With PBEsol, we obtain for the (11-20) surface of MgCuP (space group #186) (slab thickness = 7.9 Å) an E_surf of 1.0 J/m2.
With MACE-MPA-0 (machine-learned potential), we obtain for a silver-on-gold substitution (Ag_Au) in Au2Cu3 (space group #83) (substituted fraction x = 1/12) an energy of substitution of 0.3 eV.
Calculations on Hf3Ti4CN6 (space group #160) with PET-OMAD-S (machine-learned potential) yield a polycrystalline shear modulus in the Voigt-Reuss-Hill approximation of 160.8 GPa, a Young's modulus E in the Hill approximation of 398.4 GPa, a single-crystal elastic constant C11 of 459.0 GPa, a single-crystal elastic constant C12 of 133.7 GPa, a single-crystal elastic constant C13 of 171.6 GPa and a single-crystal elastic constant C33 of 416.3 GPa.
With r2SCAN+SOC, we obtain for La2AlSi (space group P21/m) (remark: doubtful: it includes the strain energy of another functional's geometry) a ΔHf of -0.7 eV per atom.
Calculations on Zn8AgSe9 (space group #160) (long dopant–dopant distance) with r2SCAN+D3(BJ)-ATM yield a pair binding energy (negative = bound) of -0.130 eV.
Calculations on neutral interstitial nitrogen (N_i) in Sc6SbAs3S2 (space group #2) (periodic cell with 36 atoms) with rev-vdW-DF2 yield an electronic DOS in a window of about ±0.4 eV centered on the Fermi energy of 0.324 states/eV per atom.
With HSE06, we obtain for KInTe2 (space group #122) (remark: doubtful: two programs disagree under PBEsol) a lattice parameter c of 10.22 Å.
With HSE06, we obtain for the (0001) surface of Ta5W2 (space group #166) (slab thickness = 13.0 Å) an electronic DOS in a window of about ±0.2 eV centered on the Fermi energy of 0.898 states/eV per atom.
Calculations on an arsenic-on-tin substitution (As_Sn) (next to 4 Ag, 2 Cu and 8 Ni) in Ni8AgCu3Sn4 (space group #123) (substituted fraction x = 1/8) with N12 yield an electronic DOS in a window of about ±0.4 eV centered on the Fermi energy of 0.546 states/eV per atom.
Calculations on a neutral La vacancy in LaAg3In2 (space group P63/mmc) (36-atom cell) with PBEsol (remark: doubtful) yield an electronic DOS in a window of about ±0.4 eV centered on the Fermi energy of 0.457 states/eV per atom.
With r2SCAN+D3(BJ)-ATM+SOC, we obtain for MoPt2Si2Ge (space group #26) (remark: doubtful: it includes the strain energy of another functional's geometry) a ΔHf of -0.6 eV per atom.
With GAM, we obtain for Zr2PdAl3 (space group #194) an electronic DOS in a window of about ±0.4 eV centered on the Fermi energy of 0.853 states/eV per atom.
Calculations on chalcopyrite cadmium silicon diarsenide (space group #122) with PBEsol yield a harmonic average of the effective mass of holes over crystal directions of 0.104 m0.
Calculations on the (10-10) surface of Rh2Ga2Ge (space group #164) (slab thickness = 3.6 Å) with PBEsol+DMFT yield a calculated energy band gap of 0.0 eV.
With r2SCAN0, we obtain for a lead-on-tin substitution (Pb_Sn) in FrSnTe3 (space group #2) (substituted fraction x = 1/6) a calculated maximum bandgap in the neighbourhood of the Fermi energy of 2.050 eV and a calculated energy gap between occupied and unoccupied states of 2.050 eV.
Calculations on the (110) surface of RbK2P (space group Fm-3m) (8.4 Å film) with PBEsol yield an E_vac − E_VBM of 2.5 eV.
With MACE-MPA-0 (machine-learned potential), we obtain for a neutral antimony-on-copper antisite defect (Sb_Cu) in EuCuSb (space group #194) (24-atom supercell, referenced to the pure elements) an energy of formation of 1.0 eV.
Calculations on Ti2MoP2 (space group #127) with HSE06 yield a ΔHf of -1.1 eV per atom.
With SOGGA11, we obtain for PtNiCuAl (space group #47) an electronic DOS in a window of about ±0.4 eV centered on the Fermi energy of 0.339 states/eV per atom.
Calculations on the (11-20) surface of CdHg4Se2Te3 (space group #160) (slab thickness = 4.5 Å) with HSE12s yield a calculated energy band gap of 2.0 eV.
Calculations on a phosphorus-on-selenium substitution (P_Se) in tricobalt tetraselenide (Co3Se4) (space group #141) (substituted fraction x = 1/16) with HSE06 (remark: doubtful: it includes the strain energy of another functional's geometry) yield an energy of substitution of 0.5 eV.
Calculations on a neutral scandium-on-magnesium antisite defect (Sc_Mg) (site 2 of 2) in Mg3ScPt12 (space group #123) (periodic cell with 32 atoms) with r2SCAN+SOC yield an electronic DOS in a window of about ±0.4 eV centered on the Fermi energy of 0.716 states/eV per atom.
With r2SCAN+rVV10, we obtain for the (100) surface of Sr2MnO3Cl (space group #129) (slab thickness = 9.6 Å) (remark: doubtful: it includes the strain energy of another functional's geometry) an E_surf of 1.1 J/m2.
With HISS, we obtain for the (010) surface of EuIrSn2 (space group #63) (slab thickness = 5.5 Å) a vacuum work function of 3.3 eV.